Simulation summary

Crystal; Symmetry; System; Theory; Result
Sc2RhB6; Pbam; -; r2SCAN, with independent particles; "film's extinction coefficient k at 365 nm 2.42; film's refractive index n at 365 nm 2.70"
HfMoN₂ (hafnium molybdenum nitride); Pnma; -; DFT-r2SCAN; "free path beyond which half of the heat is carried at 300 K by the Boltzmann equation in r2SCAN 45.8 nm; share of the heat-carrying phonons' scattering that is by four-phonon collisions in r2SCAN at 300 K 2.72 %"
MgFeGaO₄ (magnesium iron gallium oxide); P4₁22; -; DFT-r2SCAN; "shear modulus 94 GPa; Young's modulus 241 GPa"
BaAl2Sb2O7; R32; -; r2SCAN+rVV10; "shear modulus 25 GPa; Young's modulus 66 GPa"
ScZr₅N₄ (scandium zirconium nitride); C2/m; -; DFT-r2SCAN; bulk modulus 179 GPa
scheelite-type NaYMo₂O₈; I4̄; (100)-oriented surface; r2SCAN+rVV10; surface energy 1.12 J/m2
Zr2B; R-3m; -; DFT-r2SCAN; bulk modulus 125 GPa
intermetallic TiNiIr₂; P4/mmm; pair: Ir Ni; a learned potential, in random cells that it relaxed and DFT didn't; ordering energy by a learned potential, in cells that it relaxed and DFT didn't 13 meV per atom
HfGeS; P4/nmm; -; Ziman's formula (on r2SCAN's electron-phonon coupling, with PBEsol's spin-orbit correction); rise of the phonon-limited resistivity with temperature at 300 K in r2SCAN, with any correction for spin-orbit coupling 0.375 % per K
AgZn₂InTe₄ (silver zinc indium telluride); I4̄2m; -; G₀W₀@r2SCAN, with spin-orbit coupling where it matters, averaged at 300 K, over all directions; mean electron mass by G0W0 0.107 mₑ
Hf₄N (hafnium nitride); Pm3̄m; -; the bands' velocities (r2SCAN, with PBEsol's spin-orbit correction); plasma energy in r2SCAN, with any correction for spin-orbit coupling 3.94 eV
BiAl(BO3)2; R-3; temperature: 300; DFT-r2SCAN; "lattice thermal conductivity in r2SCAN at 300 K in the best direction 8.84 W/(m K); mean lattice thermal conductivity with one isotope of each element at 300 K by the Boltzmann equation in r2SCAN 8.12 W/(m K); share of the heat-carrying phonons' scattering that is by four-phonon collisions at 300 K by the Boltzmann equation in r2SCAN 7.0 %; free path beyond which half of the heat is carried at 300 K by the Boltzmann equation in r2SCAN 33.9 nm; lattice thermal conductivity along a at 300 K by the Boltzmann equation in r2SCAN 8.84 W/(m K); lattice thermal conductivity along b at 300 K by the Boltzmann equation in r2SCAN 8.84 W/(m K)"
intermetallic Rh₃Zn₄; R3̄; -; anisotropic Eliashberg theory in r2SCAN; superconducting temperature by anisotropic Eliashberg theory in r2SCAN, with any correction for spin-orbit coupling 0.0 K
Gd2Mo2O7; I41/a; -; HSE06, on the structure from r2SCAN+U, of the electrons alone, at long wavelengths; "birefringence 0.009; refractive index 2.446"
Be4Te3Se; I-42m; temperature: 300; DFT-r2SCAN; "lattice thermal conductivity along c at 300 K by the Boltzmann equation in r2SCAN 38.99 W/(m K); rise in the lattice thermal conductivity in r2SCAN at 300 K with one isotope of each element 45.47 %"
Mg₂NiTa₂O₈ (magnesium nickel tantalum oxide); C2/c; -; Boltzmann equation in r2SCAN; "share of the lattice thermal conductivity that is tunnelling between modes at 300 K by the Boltzmann equation in r2SCAN 9.92 %; mean width of the phonons, as a share of their frequency, at 300 K by the Boltzmann equation in r2SCAN 1.63 %"